## Co₂PtPdSi₂ (No. 115)
SevenNet-l3i5 (machine-learned potential) results
bulk modulus B0: 182 GPa

## Ga₃PAsSb (No. 156)
MACE-MPA-0 (machine-learned potential) results
bulk modulus B0: 59 GPa

## ordered Hf₀.₅Ti₀.₅N (No. 187)
LDA results
bulk modulus B0: 301 GPa

## YSc2In3N6 (C2/m)
SevenNet-l3i5+D3(BJ) (machine-learned potential) results
bulk modulus B0: 180 GPa

## IrPtSi₂ (No. 31)
PET-MAD-S 1.6 (machine-learned potential) results
bulk modulus B0: 180 GPa

## Sn₂GeCSi₈ (No. 8)
PET-OMat-S (machine-learned potential) results
bulk modulus B0: 68 GPa

## Sc₄Y₂AlGaN₈ (No. 69)
PET-OMAD-S (machine-learned potential) results
bulk modulus B0: 192 GPa

## HfRhSi (No. 189)
MACE-MPA-0 (machine-learned potential) results
bulk modulus B0: 191 GPa

## In10AlGaN12 (I-42m)
PET-OMat-S (machine-learned potential) results
bulk modulus B0: 127 GPa

## PtNiTe₂ (No. 160)
LDA results
bulk modulus B0: 75 GPa

## W₂MoS₆O₃ (No. 65)
PET-OMAD-S (machine-learned potential) results
bulk modulus B0: 100 GPa

## W₂NbMoGe₂Si₆ (No. 6)
PET-MAD-S 1.6 (machine-learned potential) results
bulk modulus B0: 178 GPa